Calculated properties

Calculations on IrO2 (space group P42/mnm) (+2.4% biaxial strain in the (001) plane) with r²SCAN yield an electron-phonon resistivity at 300 K of 10.3 μΩ-cm. In the lab, unstrained IrO2 (rutile, P42/mnm) shows a resistivity of 49 μΩ cm (300 K). Calculations on CrB-type NbB (space group Cmcm) with PBEsol (remark: without LO-TO splitting) yield a top zone-centre optical mode of 618 1/cm. Calculations on C15 LaPt2 (space group Fd-3m) with PBE yield a density of states within about 0.2 eV of the Fermi energy of 0.384 states/eV per atom. Calculations on ordered BaSe₀.₅S₀.₅ (space group P4/mmm, #123) with PET-OMAD-S (machine-learned potential) yield a G_H of 22.11 GPa, a modulus of elasticity (Hill average) of 55.99 GPa, a highest phonon frequency at q = 0 for the cell used in the calculation of 144.3 1/cm, an E_mix (ref. BaS and BaSe, both Fm-3m) of 11.55 meV per atom, a Poisson's ratio (Voigt–Reuss–Hill average) of 0.266 and a longitudinal acoustic velocity (polycrystalline average) of 3.818 km s⁻¹.